Computed values

At the rev-vdW-DF2 level, the band of the symmetric C-H stretch of CH3 bonded to O (one mode per cell) at the reacting site after the step O-H* + Hf(MeCp)2Me(OMe) → O-Hf(MeCp)Me(OMe)* + MeCpH on hydroxylated α-cristobalite SiO2(101) (single silanols, 4.9 OH/nm²) (1.6 nm² surface cell) (remark: such values missed their lab check in r2SCAN+rVV10; the product may have lower forms) shows a harmonic wavenumber of 2911 cm-1.
According to rev-vdW-DF2, an ordered monolayer of the carboxylic acid C13H26O2 (R-COOH → RCOO* + H*, R = dodecyl, H* on a surface anion) on uncoated hexagonal La2O3 (0001) (3.74 molecules/nm², 2 per cell) (remark: includes a rearrangement of the surface) has a number of gauche bonds in the tails of 0 per cell, a mean number of bonds to the surface of 3.5 per molecule and a mean bond length from the molecule's O to the surface's La of 2.77 Å.
According to ωB97X-D3(BJ), the product complex (PC) for the ligand exchange HfF4(g) + SiH2I2(g) → HfF3I(g) + SiH2FI(g) (spin multiplicity 1) has an entropy at 298 K and 1 bar relative to the separated reactants of -145.8 J/(mol K) and a total Hirshfeld charge on the first reactant's atoms of -0.12 e.
According to r2SCAN, a Zn atom (bonded to 4 O at 1.94 to 2.00 Å) in amorphous In-Ga-Zn oxide (In:Ga:Zn = 2:1:3) (defect-free, quenched sample 7) (remark: such values missed their lab check; a learned potential made the glass) has a quadrupole coupling C_Q of ⁶⁷Zn of -11.9 MHz and a field-gradient asymmetry η of 0.79.
At the rev-vdW-DF2 level, an ordered monolayer of the sulfonic acid C8H18O3S (R-SO3H → RSO3* + ½ H2, R = octyl) on pristine NiAl(110) (3.46 molecules/nm², 2 per cell) (remark: this kind of calculation missed its lab check; such changes were mostly too negative) shows a change in work function on coating of -0.76 eV.
According to r²SCAN-D4//ωB97X-D3(BJ), gaseous SeCl(NMe2) (name: chloro(dimethylamido)selenium) (remark: not checked against measurements; the ion is at best metastable) has an adiabatic ionization energy of 7.95 eV.
According to r2SCAN, the strontium-hydrogen pair (Sr(Hf)–H(i)) in HfZrO4 (#7) (polar orthorhombic phase, Hf and Zr in alternate (001) planes, charge -1, atom: O with 1 Zr at 1.99 Å, 1 Hf at 2.02 Å and 1 Sr at 2.26 Å, 2.3 Å from the defect) has a Bader charge of O (ground state) of -1.31 e and a change in the Bader charge of O (from the perfect crystal) of 0.01 e.
According to PBEsol on HSE06 geometries, the silicon-titanium pair (Si(N)–Ti(Si)) in β-Si3N4 (charge +2, spin 3/2, on the N site with 3 Si at a mean 1.74 Å, about Cs symmetry, nucleus: Si with 4 N at 1.71 to 1.78 Å, 3.09 Å from the atom with the most spin, mean of 2 alike) (remark: the ground state is unsure) has a net spin on the atom (in its Voronoi cell) of 0.012 electrons.
According to HSE06 on r²SCAN geometries, a Ga atom (bonded to 4 O; 3.63 Å from the defect) at an O vacancy with one H 2.5 Å away (charge -1; as H on metal; the missing O was bonded to 1 Ga and 3 Zn; the metals nearest to the vacant site are Ga at 1.6 Å, Zn at 1.6 Å, Zn at 1.7 Å, Zn at 2.5 Å and Ga at 3.2 Å) in amorphous Ga-Zn oxide (Ga:Zn = 1:5) (remark: such values missed their lab check; a learned potential made the glass; metals trap two of the electrons, and in HSE06 such forms are almost never as stable as charge +1) has a quadrupole coupling C_Q of ⁷¹Ga of -19.0 MHz.
At the r²SCAN+rVV10 level, the band of the Hf-F stretch of F bonded to Hf and Mo (3 modes per cell) at the reacting site after the step O-H* + MoF6 → O-MoF5* + HF on HfO2(-111) (monoclinic, hydroxylated, terminal OH 2.3/nm², bridging OH 2.3/nm²) (1.3 nm² surface cell) (remark: such values missed their lab check in r2SCAN+rVV10; other bonds also changed, which the equation doesn't show; the product may have lower forms; less sure, as it couples to atoms that were held) shows a harmonic wavenumber (intensity-weighted mean) of 476 cm-1 and a harmonic wavenumber with D in place of H of 476 cm-1.
At the r²SCAN on r²SCAN+rVV10 geometries level, the reaction As-Se + H2 → As-H + H-Se of one molecule with one As-Se bond in vitreous As2Se3 (at one 2.46 Å bond picked as typical, with the attacked As bonded to 3 Se, and the leaving Se to 1 Se and 1 As at an angle of 108° to the bond) (remark: barely checked against measurements; a learned potential made the glass; other bonds change too; probably about 0.2 eV too low, to judge by coupled cluster on molecules) shows a transition-state energy (relative to the free gas and the empty glass) of 1.97 eV and an activation barrier (from the molecule's lowest state beside the bond) of 1.34 eV.
According to transition-state theory on ωB97M-V//r²SCAN+rVV10, the ligand transfer F* + In(CH3)3 → CH3* + InF(CH3)2, which hands CH3 to a top Zr atom (originally bonded to 6 F) on (100)-oriented β-ZrF4 surface (1.54 nm² supercell) (remark: r2SCAN+rVV10 missed its lab check on barriers; a lower path may exist; the products lie above the transition state) has a log10 of the rate constant of crossing the barrier in s⁻¹ (from the adsorbed state, 150 °C) of 9.7, a log10 of the rate constant of crossing the barrier in s⁻¹ (from the adsorbed state, 250 °C) of 10.1 and a log10 of the rate constant of crossing the barrier in s⁻¹ (from the adsorbed state, 350 °C) of 10.4.
According to PBEsol, the Pt (132) surface (#225) (vicinal to (111), no surface reconstruction) (remark: not checked against measurements) has a work function of 5.5 eV. Experiment gives Pt (Fm-3m) a work function of 5.6 eV (before Cs adsorption).
At the transition-state theory on rev-vdW-DF2//r²SCAN+rVV10 level, the etch step (*Si)SiH3 + *Ge-H → *Si-*Ge + SiH4(g) (SiH4 leaving, with a neighbour's H; once the site has reacted with 2 H2) on Si0.5Ge0.5(100)-(2×1), with one H on each dimer atom (at the Si that starts bonded to H at 1.48, H at 1.49, H at 1.49 and Si at 2.35 Å, whose 2.35 Å bond breaks, 1.22 nm² cell) (remark: r2SCAN+rVV10 missed its lab check on barriers; a lower path may exist; one random arrangement of the alloy) shows a log10 of the rate constant of crossing the barrier in s⁻¹ (25 °C) of -17.2, a log10 of the rate constant of crossing the barrier in s⁻¹ (250 °C) of -3.6 and a log10 of the rate constant of crossing the barrier in s⁻¹ (600 °C) of 3.6.
At the r2SCAN level, the Ni-Cl pair (Ni on Cu's site and Cl on Cu's site) in Cu (Fm-3m) (108-site supercell, 4.41 Å apart, on lattice sites 4.37 Å apart, sharing 2 host neighbours) shows a magnetic moment of Ni of 0.00 μB and a magnetic moment of Cl of 0.00 μB.
According to PBE0-D3(BJ)//ωB97X-D3(BJ), the gas-phase abstraction Ir(acac)3 + CH3 → Ir(CH3C(O)CHC(CH2)O)(acac)2 + CH4 (acac: acetylacetonate) (remark: the same calculation in ωB97M-V missed its lab check on transition metals' reaction enthalpies) has a reaction enthalpy at 298 K of -48.8 kJ/mol.